DFT results

Crystal	Symmetry	Method	Result
V2Hf4Sc2Sr7As2O17	No. 139	r2SCAN	ΔHf -3.18 eV/atom
Co2GaF7	P-1	r2SCAN+U	ΔHf -2.56 eV/atom
BaBe6Si2P2	C2/m	r2SCAN	ΔHf -0.18 eV/atom
IrBa3O5	No. 62	r2SCAN	calculated energy gap 0.31 eV
SnS3	No. 1	r2SCAN+rVV10	volume per atom 23.8 Å³ per atom
Fe3Mn4Mo(100) surface	No. 69	r2SCAN	surface formation energy 2.09 J/m²
Re2Ta3C3	No. 139	r2SCAN	calculated energy gap 0.00 eV
AlGaIn2FeO6N	No. 186	r2SCAN+U	maximum local magnetic moment 3.67 μ_B; magnetization 0.00 T; energy change from FM to the most stable non-FM ordering -377 meV per magnetic atom
CrCu2O5	No. 15	r2SCAN+U	calculated energy gap 1.20 eV
Mo2Nb2Ba3O12	No. 141	r2SCAN	volume per atom 13.7 Å³ per atom
Rh2As	No. 129	r2SCAN	ΔHf -0.36 eV/atom
CuRhTa(112) surface	No. 107	r2SCAN	surface formation energy 2.30 J/m²